Simulation summary

## In substituting for Ge at the NiGe(101)/Ge(111) interface, 2D concentration of 1.79×10¹⁴ atoms per cm²
HSE06 results
remark: an idealized interface; the same calculation in r2SCAN failed its lab check
E_seg (from bulk Ge): -1.30 eV
segregation energy from bulk NiGe: -0.65 eV
energy to move the dopant from the germanium interior to the NiGe interior: -0.65 eV